Simulation summary

reduced-density amorphous InGaZnO₄ (ρ = 4.75 g cm⁻³), In atom (neighbours O at 2.11, 2.11, 2.15, 2.16 and 2.24 Å; nearest metal Zn at 2.92 Å; 2.5 Å from the defect) at interstitial H (charge 0; as H on metal; nearest metals In at 2.3 Å, In at 2.5 Å, In at 2.6 Å, Ga at 2.7 Å and In at 2.8 Å) by LAK on r²SCAN geometries (remark: a learned potential made the glass; the structure isn't a minimum in HSE06; the isotropic part lacks core polarization; this form is never the stable one in HSE06) => isotropic hyperfine constant A_iso of ¹¹⁵In -118 MHz, A_min(¹¹⁵In) (hyperfine principal value of smallest magnitude) -115 MHz, ¹¹⁵In HFCC (intermediate-magnitude principal component) -118 MHz, principal value of A(¹¹⁵In) with the largest magnitude -122 MHz